Calculated properties

At the r2SCAN+U level, V2Si4O11 (No. 2) (evaluated at temperature T = 300 K) shows a lattice thermal conductivity (a) of 3.6 W/(m K), a lattice thermal conductivity (b) of 2.7 W/(m K) and a lattice thermal conductivity (c) of 3.4 W/(m K).
According to DFT (r2SCAN), tetragonal Fe3B (No. 82) has a vibrational free energy (50 K) of 53 meV/atom, a vibrational free energy (100 K) of 52 meV/atom, a vibrational free energy (200 K) of 42 meV/atom, a vibrational free energy (298 K) of 24 meV/atom, a vibrational free energy (600 K) of -72 meV/atom and a vibrational free energy (1000 K) of -256 meV/atom.
At the r2SCAN + spin-orbit coupling level, holes in CaBiO3 (P21/c) (remark: The undoped crystal's own electrons and holes change the coefficient by 10 μV/K or more up to 10¹⁹ per cm³ at 900 K, and the second set's often at heavier doping and lower temperature too. Those values hang on the gap, and on giving electrons and holes the same relaxation time. r2SCAN usually makes a gap too narrow. HSE06 gives these bands a gap of 1.44 eV) shows a highest power factor over relaxation time (300 K) of 15 ×10¹⁰ W/(m K² s), a highest power factor over relaxation time (600 K) of 27 ×10¹⁰ W/(m K² s) and a highest power factor over relaxation time (900 K) of 35 ×10¹⁰ W/(m K² s).
According to DFT (r2SCAN), K2LiAlP2 (No. 72) has a nearest neighbours (Al–P) of 2.42 Å, a nearest neighbours (Li–P) of 2.64 Å and a nearest neighbours (K–P) of 3.29 Å.
According to DFT (r2SCAN), okayamalite (Ca2SiB2O7) has a refractive indices for light polarised (across c) of 1.731 and a refractive indices for light polarised (along c) of 1.728.
At the r2SCAN+rVV10 level, BaCa5Te6 (C2/m) (at 300 K) shows a lattice thermal conductivity of 4.3 W/(m K), an isotopically pure lattice thermal conductivity of 4.4 W/(m K), a lattice thermal conductivity in 100 nm grains of 2.5 W/(m K), a lattice thermal diffusivity of 3.6 mm²/s, an isochoric heat capacity of 1.19 MJ/(m³ K) and a heat capacity weighted anharmonic linewidth percent of frequency of 1.6.
According to DFT (r2SCAN), L12 TiPt3 (No. 221) (evaluated at temperature T = 600 K) has a frequency below which heat is carried (50%) of 81 cm-1 and a frequency below which heat is carried (90%) of 196 cm-1.
At the DFT (r2SCAN) level, luzonite Ga3AlAs4 (P-43m) shows a band gap's slope at 300 K (by vibrations at a fixed lattice) of -0.29 meV/K, a band gap's zero point shift (by vibrations at a fixed lattice) of -43 meV and a band gap's shift at 300 K (by vibrations at a fixed lattice) of -104 meV.